DFT results

HSE06 on r²SCAN geometries run on Si (silicon) (#227), Mn on Si's site at the 30° Shockley partial, Burgers vector 1/6⟨112⟩, line along ⟨110⟩, glide plane (111), core structure: glide set, with its core atoms paired along the line, one defect per 15.4 Å of line (remark: not checked against measurements) finished: most stable charge state (at the core, Fermi level at mid-gap) = -1 e, most stable charge state (in the bulk, Fermi level at mid-gap) = 0.00 e, transition level above the bulk valence band (0/-1, at the core) = 0.49 eV, transition level above the bulk valence band (+1/0, in the bulk) = 0.26 eV, transition level above the bulk valence band (0/-1, in the bulk) = 0.61 eV, transition level above the bulk valence band (-1/-2, in the bulk) = 1.00 eV
r2SCAN run on an extra Mg atom in amorphous Zn2SiO4, Fermi level at mid-gap (remark: not checked against measurements; a learned potential made the glass) finished: most stable charge state = 2 e
r²SCAN+rVV10 on r²SCAN geometries run on W interstitial in a-LaAlO3, Fermi level in the centre of the gap (remark: not checked against measurements; a learned potential made the glass) finished: most stable charge state = 4 e
PBEsol on r²SCAN geometries run on interstitial Pd in a-SiN:H with 20 at.% H, Fermi level in the centre of the gap (remark: not checked against measurements; the glass is a bond-switching model; the guest binds to a flaw of the glass in some cells) finished: most stable charge state = 0.00 e
HSE06 on r²SCAN geometries run on SiC (silicon carbide) (#186), P on C's site at the Si core of the basal 30° Shockley partial, 4H polytype, Burgers vector 1/3⟨1-100⟩, line along ⟨11-20⟩, glide plane (0001), core structure: glide set, with its core atoms paired along the line, one defect per 12.3 Å of line (remark: not checked against measurements) finished: most stable charge state (at the core, Fermi level at mid-gap) = 1 e, most stable charge state (in the bulk, Fermi level at mid-gap) = 1 e
HSE06 on r²SCAN geometries run on InP (indium phosphide) (#216), Mn on In's site at the P core of the Lomer edge dislocation, Burgers vector 1/2⟨110⟩, line along ⟨110⟩, glide plane (001), core structure: 5/7 ring, one defect per 16.7 Å of line (remark: not checked against measurements; the crystal between the cell's cores is strongly sheared) finished: most stable charge state (at the core, Fermi level at mid-gap) = -1 e, most stable charge state (in the bulk, Fermi level at mid-gap) = -1 e, transition level above the bulk valence band (0/-1, in the bulk) = 0.11 eV
HSE06 on r²SCAN geometries run on GaSb (gallium antimonide) (#216), Cu on Ga's site at the Sb core of the 90° Shockley partial, Burgers vector 1/6⟨112⟩, line along ⟨110⟩, glide plane (111), core structure: glide set, with the double-period reconstruction, one defect per 17.3 Å of line (remark: not checked against measurements; an electronic state is unsure) finished: most stable charge state (at the core, Fermi level at mid-gap) = -2 e, most stable charge state (in the bulk, Fermi level at mid-gap) = -2 e, transition level above the bulk valence band (0/-1, in the bulk) = 0.07 eV, transition level above the bulk valence band (-1/-2, in the bulk) = 0.18 eV
HSE06 on r²SCAN geometries run on Y interstitial in a-Si2N2O, Fermi level in the centre of the gap (remark: not checked against measurements; a learned potential made the glass; the guest binds to a flaw of the glass in some cells) finished: most stable charge state = 1 e
HSE06 on r²SCAN geometries run on Co interstitial in a-Al2SiO5, Fermi level in the centre of the gap (remark: not checked against measurements; a learned potential made the glass) finished: most stable charge state = 2 e
HSE06 on r²SCAN geometries run on interstitial Ag atom in phosphosilicate glass with P/Si ratio 1/8, Fermi level in the centre of the gap (remark: not checked against measurements; the glass is a bond-switching model) finished: most stable charge state = 1 e
HSE06 on r²SCAN geometries run on GaAs (gallium arsenide) (#216), Mg on Ga's site at the As core of the Frank partial of vacancy type, partial with b = 1/3⟨111⟩ bounding a (111) stacking fault, ξ ∥ ⟨110⟩, lowest-energy core of those found, 1 defect per 16.0 Å of line length (remark: not checked against measurements) finished: most stable charge state (at the core, Fermi level at mid-gap) = -1 e, most stable charge state (in the bulk, Fermi level at mid-gap) = -1 e
HSE06 on r²SCAN geometries run on Ni interstitial in a-LaAlO3, Fermi level in the centre of the gap (remark: not checked against measurements; a learned potential made the glass) finished: most stable charge state = 2 e
r2SCAN run on Ag interstitial in a-La2Si2O7, Fermi level in the centre of the gap (remark: not checked against measurements; a learned potential made the glass) finished: most stable charge state = 1 e
DD-PBE0 on r²SCAN geometries run on an extra Ir atom in hydrogenated amorphous silicon, with 10% H, Fermi level at mid-gap (remark: not checked against measurements; a learned potential made the glass; no lower charge was tried; an electronic state is unsure) finished: most stable charge state = 0.00 e
r2SCAN run on Na interstitial in a-HfAl2O5, Fermi level in the centre of the gap (remark: not checked against measurements; a learned potential made the glass) finished: most stable charge state = 1 e
HSE06 on r²SCAN geometries run on Ca interstitial in a-Ga2O3, Fermi level in the centre of the gap (remark: not checked against measurements; a learned potential made the glass) finished: most stable charge state = 2 e
HSE06 on r²SCAN geometries run on Ni interstitial in a-Nb2O5, Fermi level in the centre of the gap (remark: not checked against measurements; a learned potential made the glass) finished: most stable charge state = 2 e
r2SCAN run on W interstitial in a-Ta3N5, Fermi level in the centre of the gap (remark: not checked against measurements; a learned potential made the glass) finished: most stable charge state = 6 e
r2SCAN run on interstitial Rh atom in hydrogenated amorphous carbon (a-C:H) containing 36 at.% H, Fermi level in the centre of the gap (remark: not checked against measurements; the glass is a bond-switching model) finished: most stable charge state = 0.00 e
PBEsol on r²SCAN geometries run on Al interstitial in a-Hf2Si2O5N2, Fermi level in the centre of the gap (remark: not checked against measurements; a learned potential made the glass) finished: most stable charge state = 3 e
r²SCAN+rVV10 on r²SCAN geometries run on Zn interstitial in amorphous SiBCN with an H content of 8%, Fermi level in the centre of the gap (remark: not checked against measurements; the glass is a bond-switching model; no lower charge was tried; the guest binds to a flaw of the glass in some cells) finished: most stable charge state = 0.00 e
r2SCAN run on Ru interstitial in a-La2Hf2O7, Fermi level in the centre of the gap (remark: not checked against measurements; a learned potential made the glass) finished: most stable charge state = 1 e